Simulation summary

monoclinic Ga<sub>2</sub>O<sub>3</sub>, lithium–vacancy complex (Li<sub>Ga</sub>–V<sub>O</sub>), charge 0, on the O site with 3 Ga at 1.84 to 1.94 Å and the Ga site with 4 O at 1.84 to 1.87 Å, atom: Ga with 5 O at 1.89 to 2.03 Å, 2.2 Å from the defect; r2SCAN; ground-state partial charge on gallium from Bader analysis 1.93 e; Ga Bader charge variation ΔQ with respect to the perfect lattice -0.07 e